Simulation summary

We ran transition-state theory on optB88-vdW//r²SCAN+rVV10 on the reaction O-H* + HfCl4 → O-HfCl3* + HCl at a full inhibitor layer of butyl(dimethylamino)dimethylsilane (bound by SiMe2(nBu)(NMe2) + H* → SiC6H15* + C2H7N; 2.5 per nm²) on a-HfO2 (6.7 OH/nm²) (1.19 nm² supercell, gas pressure 10 Pa) (remark: not checked against measurements; from a constrained structure, not a true saddle; one patch of a glass that a learned potential made; other bonds change too; the separated products may be too high; the top may be a constrained point on the way into the layer; with estimated vibrations) and found that its log10 of the site-normalized net reaction rate in s⁻¹ at 150 °C, with competing channels neglected is -16.1, its log10 of the site-normalized net reaction rate in s⁻¹ at 250 °C, with competing channels neglected is -13.3 and its log10 of the site-normalized net reaction rate in s⁻¹ at 350 °C, with competing channels neglected is -11.5.